First-principles data

At the r2SCAN ΔSCF on r2SCAN+rVV10 geometries level, a C atom (in C9H23HfN2O; bonded to 2 H, N and C; one of 2 alike) of the adsorbed product of the step O-Hf(NEtMe)3* + iPrOH → O-Hf(NEtMe)2(OiPr)* + HNEtMe (earlier: Hf(NEtMe)4 binds at O-H and loses NEtMe as HNEtMe) on α-cristobalite SiO2(101) with 4.9 single silanols per nm² (coverage 0.61 per nm²) (remark: not checked against measurements; the product may have lower forms) shows a XPS chemical shift of C 1s vs. C bonded to 2 H, N and C in Hf(NEtMe)4(g) of -0.25 eV, an initial-state part of the C 1s shift (relative to C bonded to 2 H, N and C in gaseous Hf(NEtMe)4) of 0.35 eV and a final-state (screening) part of the C 1s shift (relative to C bonded to 2 H, N and C in gaseous Hf(NEtMe)4) of -0.60 eV.